Ni3Pt4Pd (space group P4mm) by PET-OMat-S (machine-learned potential) -> frequency of the lowest Γ-point optical mode (negative values denote imaginary frequencies) 84.79 cm⁻¹